Simulation summary

orthorhombic WB; PBE; E_f: -0.36 eV/atom; vs measured: WB (tetragonal, I41/amd): formation enthalpy -71.1 kJ/mol, or -0.368 eV/atom (298 K)
Li2SiN2 in P42/nmc; r2SCAN; E_f: -0.89 eV/atom
CsK3Sn4 in Cmcm; r2SCAN; E_f: -0.32 eV/atom
Sr10Mn7Re8O44 in P-3; r2SCAN+U; E_f: -2.40 eV/atom